Simulation summary

1. ilmenite-type zinc metastannate (space group R-3): MACE-MPA-0 (machine-learned potential) shear modulus (Hill average) 38.26 GPa, Young's modulus (Hill average) 105.8 GPa, elastic constant C11 265.6 GPa, elastic constant C12 136.2 GPa, elastic constant C13 89.15 GPa, elastic constant C33 217.4 GPa
2. ordered Cd0.75Hg0.25S (space group P-43m): PET-OMAD-S (machine-learned potential) shear modulus (Hill average) 16.32 GPa, Young's modulus (Hill average) 44.86 GPa, energy of mixing from HgS and CdS in the F-43m structure 2.110 meV/atom, Poisson's ratio (Hill average) 0.375, longitudinal speed of sound in a polycrystal 3.828 km/s, transverse speed of sound in a polycrystal 1.713 km/s
3. SnCdNa2Te4 (space group I-42m): GGA-PBEsol shear modulus (Hill average) 6.60 GPa, Young's modulus (Hill average) 18.12 GPa, elastic constant C11 27.77 GPa, elastic constant C12 26.44 GPa, elastic constant C13 11.61 GPa
4. Bi2MnSe2Te2 (space group R3m): MACE-MPA-0+D3(BJ) (machine-learned potential) shear modulus (Hill average) 18.48 GPa, Young's modulus (Hill average) 48.28 GPa, elastic constant C11 68.99 GPa, elastic constant C12 27.13 GPa, elastic constant C13 30.06 GPa, elastic constant C33 61.12 GPa